Q: What does DFT-r2SCAN give for Cd3PbSe3Te (#25) ((010)-plane biaxial strain: -1.5%)?
A: The longest distance from Se to its first shell of neighbours is 2.989 Å and the strain normal to the (010) plane is 1.922 %.

Task: estimate the DFT-r2SCAN result for Ga2MgSe3Te (#1) (-0.75% uniaxial deformation along [010]).
Answer: longest distance from Se to its first shell of neighbours 2.594 Å and mean transverse strain 0.245 %

Q: What does r²SCAN+D3(BJ) give for S4Se2Sn3 (#12) (-4.5% uniaxial deformation along [010])?
A: The longest distance from Se to its first shell of neighbours is 2.717 Å and the mean transverse strain is 1.127 %.

Q: What does DFT-PBEsol give for ordered Sn0.5Ge0.5S0.5Se0.5 (#59)?
A: The longest distance from Se to its first shell of neighbours is 2.893 Å.

Task: estimate the DFT-r2SCAN result for ordered Mg0.5Zn0.5S0.5Se0.5 (#25).
Answer: longest distance from Se to its first shell of neighbours 2.540 Å

Task: estimate the DFT-HSE06 result for Cs2TiSe3 (Cmcm).
Answer: longest distance from Se to its first shell of neighbours 2.526 Å

Q: What does DFT-r2SCAN give for BaHgSe2 (#38) (+2% uniaxial deformation along [100])?
A: The longest distance from Se to its first shell of neighbours is 2.664 Å and the mean transverse strain is -0.529 %.

Task: estimate the DFT-HSE06 result for Cd4S3SeTe2Zn2 (#5) ((001)-plane biaxial strain: -3%).
Answer: longest distance from Se to its first shell of neighbours 2.635 Å and strain normal to the (001) plane 3.710 %